Simulation summary

| Compound | Space group | Theory | Remark | Energy of formation [eV per atom] |
|---|---|---|---|---|
| MnRh2Al3 | P4/mmm | HSE06 | doubtful: it includes the strain energy of another functional's geometry | -0.9 |